Simulation summary

| Formula | Space group | Method | Remark | Result |
|---|---|---|---|---|
| Ga2Ag2SeS3 | C2, no. 5 | r2SCAN | signs depend on the cell's orientation | e14 component of the piezoelectric stress tensor -0.07 C m⁻²; e16 component of the piezoelectric stress tensor -0.22 C m⁻²; e21 component of the piezoelectric stress tensor -0.25 C m⁻²; e22 component of the piezoelectric stress tensor -0.03 C m⁻²; e23 component of the piezoelectric stress tensor 0.27 C m⁻²; e25 component of the piezoelectric stress tensor 0.13 C m⁻² |
| ZnCdTeSe | R3m, no. 160 | r2SCAN+rVV10 and r2SCAN | signs depend on the cell's orientation | e15 component of the piezoelectric stress tensor 0.06 C m⁻²; e22 component of the piezoelectric stress tensor 0.07 C m⁻²; e31 component of the piezoelectric stress tensor 0.05 C m⁻²; e33 component of the piezoelectric stress tensor -0.13 C m⁻² |
| Sn2Hg3Ag4Se9 | P1, no. 1 | r2SCAN+rVV10 and r2SCAN | signs depend on the cell's orientation | e31 component of the piezoelectric stress tensor 0.00 C m⁻²; e32 component of the piezoelectric stress tensor -0.06 C m⁻²; e33 component of the piezoelectric stress tensor -0.24 C m⁻²; e34 component of the piezoelectric stress tensor -0.05 C m⁻²; e35 component of the piezoelectric stress tensor -0.17 C m⁻²; e36 component of the piezoelectric stress tensor 0.01 C m⁻² |
| CoCaTeO6 | C2, no. 5 | r2SCAN+U and HSE06 | signs depend on the cell's orientation | e34 component of the piezoelectric stress tensor 0.05 C m⁻²; e36 component of the piezoelectric stress tensor 0.01 C m⁻² |
| SnMgSr2O5 | Cmc21, no. 36 | r2SCAN | signs depend on the cell's orientation | e15 component of the piezoelectric stress tensor 0.15 C m⁻²; e24 component of the piezoelectric stress tensor 0.12 C m⁻²; e31 component of the piezoelectric stress tensor 0.29 C m⁻²; e32 component of the piezoelectric stress tensor 0.48 C m⁻²; e33 component of the piezoelectric stress tensor 1.20 C m⁻² |
| Tm(HCO2)3 | R3m, no. 160 | r2SCAN | signs depend on the cell's orientation | e15 component of the piezoelectric stress tensor -0.13 C m⁻²; e22 component of the piezoelectric stress tensor 0.23 C m⁻²; e31 component of the piezoelectric stress tensor -0.02 C m⁻²; e33 component of the piezoelectric stress tensor -0.33 C m⁻² |
| V5CdRb4O15Cl | P4, no. 75 | r2SCAN | signs depend on the cell's orientation | e14 component of the piezoelectric stress tensor -0.09 C m⁻²; e15 component of the piezoelectric stress tensor -0.05 C m⁻²; e31 component of the piezoelectric stress tensor 0.05 C m⁻²; e33 component of the piezoelectric stress tensor -0.54 C m⁻² |
| SrSi7P10 | P1, no. 1 | r2SCAN | signs depend on the cell's orientation | e11 component of the piezoelectric stress tensor 0.16 C m⁻²; e12 component of the piezoelectric stress tensor 0.30 C m⁻²; e13 component of the piezoelectric stress tensor -0.18 C m⁻²; e14 component of the piezoelectric stress tensor -0.05 C m⁻²; e15 component of the piezoelectric stress tensor 0.28 C m⁻²; e16 component of the piezoelectric stress tensor -0.02 C m⁻² |
| TaHfScO6 | P42nm, no. 102 | r2SCAN | signs depend on the cell's orientation | e15 component of the piezoelectric stress tensor -0.10 C m⁻²; e31 component of the piezoelectric stress tensor -0.11 C m⁻²; e33 component of the piezoelectric stress tensor -0.04 C m⁻² |
| GaCd2AgSe2S2 | Cm, no. 8 | r2SCAN+rVV10 and r2SCAN | signs depend on the cell's orientation | e11 component of the piezoelectric stress tensor 0.08 C m⁻²; e12 component of the piezoelectric stress tensor 0.22 C m⁻²; e13 component of the piezoelectric stress tensor 0.00 C m⁻²; e15 component of the piezoelectric stress tensor -0.16 C m⁻²; e24 component of the piezoelectric stress tensor -0.07 C m⁻²; e26 component of the piezoelectric stress tensor 0.23 C m⁻² |
| InS | P-6m2, no. 187 | r2SCAN+rVV10 and r2SCAN | signs depend on the cell's orientation | e22 component of the piezoelectric stress tensor -0.01 C m⁻² |
| Pr3Si2O7Cl3 | P21 | r2SCAN | signs depend on the cell's orientation | e34 component of the piezoelectric stress tensor -0.35 C m⁻²; e36 component of the piezoelectric stress tensor -0.16 C m⁻² |
| MnTa3P6O24 | P1, no. 1 | r2SCAN+U and HSE06 | signs depend on the cell's orientation | e11 component of the piezoelectric stress tensor 0.12 C m⁻²; e12 component of the piezoelectric stress tensor -0.09 C m⁻²; e13 component of the piezoelectric stress tensor -0.02 C m⁻²; e14 component of the piezoelectric stress tensor 0.18 C m⁻²; e15 component of the piezoelectric stress tensor 0.14 C m⁻²; e16 component of the piezoelectric stress tensor 0.16 C m⁻² |
| SnCdAg2S4 | Pc, no. 7 | r2SCAN+rVV10 and r2SCAN | signs depend on the cell's orientation | e11 component of the piezoelectric stress tensor 0.47 C m⁻²; e12 component of the piezoelectric stress tensor -0.27 C m⁻²; e13 component of the piezoelectric stress tensor -0.27 C m⁻²; e15 component of the piezoelectric stress tensor 0.02 C m⁻²; e24 component of the piezoelectric stress tensor -0.01 C m⁻²; e26 component of the piezoelectric stress tensor -0.22 C m⁻² |
| Ga4AsP3 | P-43m, no. 215 | r2SCAN | signs depend on the cell's orientation | e14 component of the piezoelectric stress tensor 0.17 C m⁻² |
| Cu3Ag3P2S8 | P1, no. 1 | r2SCAN | signs depend on the cell's orientation | e31 component of the piezoelectric stress tensor -0.01 C m⁻²; e32 component of the piezoelectric stress tensor 0.03 C m⁻²; e33 component of the piezoelectric stress tensor -0.01 C m⁻²; e34 component of the piezoelectric stress tensor -0.02 C m⁻²; e35 component of the piezoelectric stress tensor -0.17 C m⁻²; e36 component of the piezoelectric stress tensor 0.01 C m⁻² |
| CuGa3As2Te2 | P-4m2 | r2SCAN+rVV10 and r2SCAN | signs depend on the cell's orientation | e15 component of the piezoelectric stress tensor -0.17 C m⁻²; e31 component of the piezoelectric stress tensor -0.15 C m⁻² |
| BaBePO4F | Cc, no. 9 | r2SCAN | signs depend on the cell's orientation | e11 component of the piezoelectric stress tensor 0.62 C m⁻²; e12 component of the piezoelectric stress tensor 0.42 C m⁻²; e13 component of the piezoelectric stress tensor 0.23 C m⁻²; e15 component of the piezoelectric stress tensor -0.04 C m⁻²; e24 component of the piezoelectric stress tensor 0.04 C m⁻²; e26 component of the piezoelectric stress tensor 0.20 C m⁻² |
| Ba2Ti11O24 | P1 | r2SCAN | signs depend on the cell's orientation | e21 component of the piezoelectric stress tensor 0.36 C m⁻²; e22 component of the piezoelectric stress tensor -0.36 C m⁻²; e23 component of the piezoelectric stress tensor -0.16 C m⁻²; e24 component of the piezoelectric stress tensor -0.11 C m⁻²; e25 component of the piezoelectric stress tensor -0.20 C m⁻²; e26 component of the piezoelectric stress tensor 0.26 C m⁻² |
| In4BiAgS8 | R3m, no. 160 | r2SCAN | signs depend on the cell's orientation | e15 component of the piezoelectric stress tensor -0.11 C m⁻²; e22 component of the piezoelectric stress tensor 0.11 C m⁻²; e31 component of the piezoelectric stress tensor -0.08 C m⁻²; e33 component of the piezoelectric stress tensor 0.03 C m⁻² |
| antarcticite (CaCl2·6H2O) | - | r2SCAN+rVV10 and r2SCAN | signs depend on the cell's orientation | e11 component of the piezoelectric stress tensor -0.02 C m⁻²; e14 component of the piezoelectric stress tensor -0.03 C m⁻² |
| Pd2ZrMgSb2 | I-42d, no. 122 | r2SCAN | signs depend on the cell's orientation | e14 component of the piezoelectric stress tensor 0.23 C m⁻²; e36 component of the piezoelectric stress tensor 0.27 C m⁻² |
| FeNiBaF7 | Cc, no. 9 | r2SCAN+U and HSE06 | signs depend on the cell's orientation | e11 component of the piezoelectric stress tensor -0.08 C m⁻²; e12 component of the piezoelectric stress tensor -0.15 C m⁻²; e13 component of the piezoelectric stress tensor -0.07 C m⁻²; e15 component of the piezoelectric stress tensor 0.06 C m⁻²; e24 component of the piezoelectric stress tensor -0.06 C m⁻²; e26 component of the piezoelectric stress tensor -0.04 C m⁻² |
| ZnCdTe2 | Cm, no. 8 | r2SCAN+rVV10 and r2SCAN | signs depend on the cell's orientation | e11 component of the piezoelectric stress tensor 0.05 C m⁻²; e12 component of the piezoelectric stress tensor -0.01 C m⁻²; e13 component of the piezoelectric stress tensor -0.02 C m⁻²; e15 component of the piezoelectric stress tensor 0.02 C m⁻²; e24 component of the piezoelectric stress tensor -0.03 C m⁻²; e26 component of the piezoelectric stress tensor -0.01 C m⁻² |
| SnMg3SrN4 | Cm, no. 8 | r2SCAN | signs depend on the cell's orientation | e11 component of the piezoelectric stress tensor 1.15 C m⁻²; e12 component of the piezoelectric stress tensor 0.22 C m⁻²; e13 component of the piezoelectric stress tensor -0.16 C m⁻²; e15 component of the piezoelectric stress tensor -0.51 C m⁻²; e24 component of the piezoelectric stress tensor 0.05 C m⁻²; e26 component of the piezoelectric stress tensor 0.73 C m⁻² |
| Nb3Y11O24 | P1, no. 1 | r2SCAN | signs depend on the cell's orientation | e11 component of the piezoelectric stress tensor -0.38 C m⁻²; e12 component of the piezoelectric stress tensor -0.15 C m⁻²; e13 component of the piezoelectric stress tensor -0.15 C m⁻²; e14 component of the piezoelectric stress tensor -0.39 C m⁻²; e15 component of the piezoelectric stress tensor -0.04 C m⁻²; e16 component of the piezoelectric stress tensor -0.06 C m⁻² |
| defect chalcopyrite CdGa2Te4 | I-4 | r2SCAN+rVV10 and r2SCAN | signs depend on the cell's orientation | e14 component of the piezoelectric stress tensor 0.10 C m⁻²; e15 component of the piezoelectric stress tensor 0.01 C m⁻²; e31 component of the piezoelectric stress tensor 0.03 C m⁻²; e36 component of the piezoelectric stress tensor 0.11 C m⁻² |
| Ag5PS4Cl2 | Amm2, no. 38 | r2SCAN | signs depend on the cell's orientation | e15 component of the piezoelectric stress tensor -0.23 C m⁻²; e24 component of the piezoelectric stress tensor -0.45 C m⁻²; e31 component of the piezoelectric stress tensor 0.05 C m⁻²; e32 component of the piezoelectric stress tensor -0.41 C m⁻²; e33 component of the piezoelectric stress tensor -0.13 C m⁻² |
| SnHgK2Se4 | I-42m, no. 121 | r2SCAN+rVV10 and r2SCAN | signs depend on the cell's orientation | e14 component of the piezoelectric stress tensor 0.14 C m⁻²; e36 component of the piezoelectric stress tensor 0.07 C m⁻² |
| TiYO3 | Cc, no. 9 | r2SCAN+U and HSE06 | signs depend on the cell's orientation | e31 component of the piezoelectric stress tensor 0.00 C m⁻²; e32 component of the piezoelectric stress tensor 0.13 C m⁻²; e33 component of the piezoelectric stress tensor 0.00 C m⁻²; e35 component of the piezoelectric stress tensor -0.05 C m⁻² |
| Al3GaN4 | Pm, no. 6 | r2SCAN | signs depend on the cell's orientation | e31 component of the piezoelectric stress tensor 0.00 C m⁻²; e32 component of the piezoelectric stress tensor -0.03 C m⁻²; e33 component of the piezoelectric stress tensor 0.02 C m⁻²; e35 component of the piezoelectric stress tensor -0.31 C m⁻² |
| Ga3K | I-4m2, no. 119 | r2SCAN | signs depend on the cell's orientation | e15 component of the piezoelectric stress tensor 0.12 C m⁻²; e31 component of the piezoelectric stress tensor -0.01 C m⁻² |